α-cristobalite SiO₂(101) surface with 4.9 single silanol groups per nm², band of the Si-O stretch of OH bonded to Si (mixed with the bend of OH bonded to Si; motion of the slab's own bonds; 5 modes per cell) at the reacting site before the step O-H* + Hf(NEt2)4 → O-Hf(NEt2)3* + HNEt2, 1.6 nm² supercell by DFT-PBEsol (remark: not checked against measurements) -> infrared intensity (per cell, field normal to the surface) 300 km/mol